Q: What does r2SCAN+rVV10 give for TlAuPuTe3 [Cmcm]?
A: The Pu 5f orbital occupancy per atom is 5.3, the Pu 5f-band center vs. VBM (occupied states) is -1.32 eV, the Te 5s orbital occupancy per atom is 1.7, the Te 5s-band center vs. VBM (occupied states) is -10.90 eV, the Te 5p orbital occupancy per atom is 4.2 and the Te 5p-band center vs. VBM (occupied states) is -2.29 eV.

Task: estimate the r²SCAN result for Y2MnAg [P4/mmm].
Answer: Y 4d orbital occupancy per atom 2.3, normalized first moment of the occupied Y 4d projected density of states about E_F -1.64 eV, Mn 3d orbital occupancy per atom 5.4, normalized first moment of the occupied Mn 3d projected density of states about E_F -3.43 eV, Ag 4d orbital occupancy per atom 9.7 and normalized first moment of the occupied Ag 4d projected density of states about E_F -5.20 eV

Task: estimate the r²SCAN result for Ba2Zn4SnSi3 [P4mm].
Answer: Ba 5p orbital occupancy per atom 6.0, normalized first moment of the occupied Ba 5p projected density of states about E_F -13.75 eV, Zn 3d orbital occupancy per atom 10, normalized first moment of the occupied Zn 3d projected density of states about E_F -7.69 eV, Sn 5s orbital occupancy per atom 1.6 and normalized first moment of the occupied Sn 5s projected density of states about E_F -7.82 eV

Q: What does r2SCAN+rVV10 give for RbTlSiS₃ [C2/m]?
A: The Rb 4p orbital occupancy per atom is 6.0, the Rb 4p-band center vs. VBM (occupied states) is -10.22 eV, the Tl 6s orbital occupancy per atom is 1.9, the Tl 6s-band center vs. VBM (occupied states) is -3.74 eV, the Tl 6p orbital occupancy per atom is 0.9 and the Si 3p orbital occupancy per atom is 2.2.

Task: estimate the r²SCAN result for catamarcaite Cu₆GeWS₈.
Answer: Cu 3d orbital occupancy per atom 9.7, Cu 3d-band center vs. VBM (occupied states) -2.31 eV, Ge 4s orbital occupancy per atom 1.3, Ge 4s-band center vs. VBM (occupied states) -10.53 eV, Ge 4p orbital occupancy per atom 2.1 and W 5d orbital occupancy per atom 4.9

Q: What does r2SCAN+rVV10 give for C₁₄H₁₇NO₂S₃ [P1̄]?
A: The C 2p orbital occupancy per atom is 2.9, the C 2p-band center vs. VBM (occupied states) is -4.90 eV, the H 1s orbital occupancy per atom is 0.7, the H 1s-band center vs. VBM (occupied states) is -5.26 eV, the O 2p orbital occupancy per atom is 4.8 and the O 2p-band center vs. VBM (occupied states) is -4.08 eV.

Task: estimate the r²SCAN result for NiAl2S4 [Imma].
Answer: Ni 3d orbital occupancy per atom 8.4, Ni 3d-band center vs. VBM (occupied states) -2.81 eV, Al 3p orbital occupancy per atom 1.7, S 3p orbital occupancy per atom 4.8 and S 3p-band center vs. VBM (occupied states) -3.20 eV

Q: What does r2SCAN+rVV10 give for the barium zinc bismuth oxide Ba₂Zn₂Bi₂O [P6₃/mmc]?
A: The Bi 6p orbital occupancy per atom is 4.6, the Bi 6p-band center vs. VBM (occupied states) is -1.99 eV, the O 2p orbital occupancy per atom is 5.3 and the O 2p-band center vs. VBM (occupied states) is -3.50 eV.

Q: What does r2SCAN+rVV10 give for Sc₄Te₄Se [C2/m]?
A: The Sc 3d orbital occupancy per atom is 1.9, the normalized first moment of the occupied Sc 3d projected density of states about E_F is -3.06 eV, the Te 5s orbital occupancy per atom is 1.8, the normalized first moment of the occupied Te 5s projected density of states about E_F is -11.97 eV, the Te 5p orbital occupancy per atom is 4.6 and the normalized first moment of the occupied Te 5p projected density of states about E_F is -3.53 eV.

Q: What does r²SCAN give for intermetallic CaSc₂Pd₉ [R3̄m]?
A: The Sc 3d orbital occupancy per atom is 1.6, the normalized first moment of the occupied Sc 3d projected density of states about E_F is -2.52 eV, the Pd 4d orbital occupancy per atom is 9.4 and the normalized first moment of the occupied Pd 4d projected density of states about E_F is -2.90 eV.

Q: What does r2SCAN+U give for BaMnP2O7 [P21/c]?
A: The Ba 5p orbital occupancy per atom is 5.9, the Ba 5p-band center vs. VBM (occupied states) is -11.04 eV, the Mn 3d orbital occupancy per atom is 5.2, the Mn 3d-band center vs. VBM (occupied states) is -2.16 eV, the P 3p orbital occupancy per atom is 1.1 and the P 3p-band center vs. VBM (occupied states) is -6.17 eV.

Task: estimate the r²SCAN result for the strontium titanium ruthenium oxide SrTiRuO₆ [P2].
Answer: Ti 3d orbital occupancy per atom 1.9, normalized first moment of the occupied Ti 3d projected density of states about E_F -3.51 eV, Ru 4d orbital occupancy per atom 5.4, normalized first moment of the occupied Ru 4d projected density of states about E_F -4.91 eV, O 2p orbital occupancy per atom 4.9 and normalized first moment of the occupied O 2p projected density of states about E_F -2.84 eV